Simulation summary

- K3Y2ScS6 (C2): DFT-r2SCAN calculated smallest valence-to-conduction band separation at the same k-point 2.62 eV
- CaPb5 (Cmmm, #65): DFT-r2SCAN V/N 30.4 Å³ per atom
- Na3PtIn (P-6m2, #187): DFT-r2SCAN incompressibility 28 GPa
- Bi8Zr3Ti5O28 (P1): r2SCANh calculated energy gap 3.79 eV
- ordered W0.5Mo0.5O3 (Fm-3m, #225): r2SCAN+U density ρ 5.72 g/cm3, energy relative to the most stable decomposition products 77 meV atom⁻¹
- La2BeO4 (Pnma): DFT-r2SCAN density ρ 5.55 g/cm3, energy relative to the most stable decomposition products 127 meV atom⁻¹, cohesive energy (E_coh) 6.64 eV atom⁻¹
- GaSiPSe (R3m): r2SCAN+rVV10 incompressibility 37 GPa
- SrPd3Ag2 (P6/mmm, #191): DFT-r2SCAN density ρ 8.79 g/cm3, energy relative to the most stable decomposition products 16 meV atom⁻¹, cohesive energy (E_coh) 3.67 eV atom⁻¹, D(EF) 0.35 per eV per atom